When Be4S3O in Amm2 is calculated with DFT-r2SCAN (remark: doubtful: the cell and its end members may not have kept one structure), the enthalpy of mixing ΔH_mix from the P42/mnm end members BeO and BeS is 200.5 meV/atom.